Computed values

compound, symmetry, case, functional, remark, result
interface between Si4O5N2 and Si(001), -, "Si dangling bond (backed by three Si, a centre of the Pb family) near the interface, 0.9 Å into the Si from interface 1, total charge +1, reaction: among the atoms of Si-H + H in a bond of the channel, a step that breaks Si-H and Si-H and forms Si-Si and H-H", HISS + transition-state theory with a kT/h prefactor, one path at one site in one model; a more direct path may be much lower; the H2 is bound to the site; the same calculation in HSE06 missed its lab check, "common logarithm of the forward rate coefficient in s⁻¹, with zero-point correction, at 125 °C -1.9; common logarithm of the forward rate coefficient in s⁻¹, with zero-point correction, at 400 °C 4.4"
bare (110)-oriented molybdenum surface, -, "S atom (bonded to 3 O and C) of intact adsorbed MeSO3H, coverage 0.89 per nm²", RPBE ΔSCF on r²SCAN+rVV10 geometries, "not checked against measurements; at best metastable, as a reacted form is lower", "core-level S 2p3/2 binding-energy shift (relative to S bonded to 3 O and C in gaseous MeSO3H, after adding the adsorbate-free surface's work function) -0.89 eV"
InGaZnO4 (amorphous), -, "O atom (bonded to 1 In, 1 Ga and 1 Zn; 3.33 Å from the defect) at interstitial H (charge -1; as a hydroxyl; nearest metals Ga at 2.3 Å, Ga at 2.5 Å, Zn at 2.8 Å, In at 2.9 Å and In at 3.0 Å)", r²SCAN, "such values missed their lab check; a learned potential made the glass; it may ionize in a larger cell; metals trap two of the electrons, and in HSE06 such forms are almost never as stable as charge +1; includes a lasting rearrangement of the glass", ¹⁷O QCC (C_Q) 5.47 MHz; quadrupole asymmetry parameter η 0.50
wurtzite AlN, "P63mc, #186", "point defect Si_Al, in its lowest form at each charge", DD-r²SCAN, not checked against measurements, "ΔV_rel (q = +1, EF = EV) -3.4 Å3; relaxation volume in charge state +1 with the Fermi level at the conduction band minimum 3.6 Å3; linear strain dependence of the formation energy under in-plane biaxial tension on (001), defect charge +1, Fermi level pinned at the valence band edge 181 meV/%; strain derivative of the defect formation energy under uniaxial tension along [100], charge state +1, Fermi level at the VBM 64 meV/%"
interstitial H atom in the vicinity of the a-SiO2/a-InGaZnO4 interface, -, "5.7 Å into the amorphous SiO2 from interface 1, bonded to 1 O at charge +1, bonded to 1 Si at charge -1, Fermi level at the VBM of amorphous InGaZnO4, against H2 molecules", r²SCAN, one site in one model; its depth differs with its charge; not checked against measurements, E^f (q = +1) -1.47 eV
"AlMe3 adsorbed on fluorinated rutile TiO2(110), with 5.2 terminal F and 5.2 bridging F per nm²", -, "coverage 0.87 per nm², intact", r²SCAN+rVV10, "not checked against measurements; the gap nearly closes, so it's sensitive to the cell and method; depends on the slab's thickness; the surface is metastable, as it has a lower form; at best metastable, as a reacted form is lower in r2SCAN+rVV10", adsorption energy referenced to ½ (AlMe3)2 0.16 eV
gaseous NCl, -, name: nitrogen monochloride, ωB97M-V//ωB97X-D3(BJ), not checked against measurements, vertical ionisation energy (VIE) 11.09 eV; adiabatic IP 10.81 eV; vertical EA 0.49 eV
L21 LuCu2In, -, r2SCAN structure, HSE06 + Boltzmann transport with a constant mean free path, not checked against measurements, "transverse orbital magnetoresistance ratio averaged over three axes for field times mean free path of 100 T nm 1.7 %; transverse orbital magnetoresistance ratio averaged over three axes for field times mean free path of 1000 T nm 50 %; longitudinal orbital MR (three-axis average, field × mean free path = 100 T nm) 1.1 %; longitudinal orbital MR (three-axis average, field × mean free path = 1000 T nm) 18 %"